Calculated properties

At the HSE06+D3 level, LiH3SO [C2/m] shows a theoretical band gap of 5.65 eV.
At the HISS+SOC level, InSn [P-1] shows a volume of 26.7 Å3/atom.
According to DFT (r2SCAN), V5Ni [P2/m] (biaxially strained by +0.5% in the (001) plane) (remark: without LO-TO splitting) has an ω_max(Γ) of 304 1/cm.
According to hybrid DFT (HSE06), Mg2BiSbO6 [R-3] has a theoretical smallest valence-to-conduction band gap at the same k-point of 4.398 eV.
According to PET-OMat-S (machine-learned potential), AlB2-type scandium diboride (biaxially strained by -0.8% in the (0001) plane) has a softest optical mode frequency at q = 0 (negative if unstable) of 415.7 1/cm.
According to hybrid DFT (HSE06), Pr2CoCu3B4 [C222] has a density of states within about 0.4 eV of the Fermi energy of 0.369 states/eV per atom, a spin polarization near the Fermi level of 19.17 % and a maximum site-projected spin moment of 1.984 μ_B.
According to sX-LDA, LiAgBiAsO6 [R3] has an average electron effective mass of 0.39 m_e.
According to hybrid DFT (HSE06), LaGa2Ge2 [P-3m1] has a density of states within about 0.2 eV of the Fermi energy of 0.275 states/eV per atom.
At the DFT (r2SCAN) level, Ca2AuO2Br [R-3m] (remark: without LO-TO splitting) shows an ω_max(Γ) of 603 1/cm.
According to SCAN, TaSiC2 [P63mc] has a heat of formation of 0.03 eV atom⁻¹.
At the DFT (r2SCAN) level, Mg2AgAu4 [I4/mmm] shows an electron-phonon resistivity at 300 K of 7.7 μΩ-cm.
At the HSE06+BSE level, delafossite copper aluminum oxide [R-3m] (+2% uniaxial strain parallel to [0001]) shows an Eb (lowest direct exciton) of 0.731 eV, an E_opt (first bright exciton) of 3.587 eV and an index of refraction at 589 nm (excitons included) of 2.474.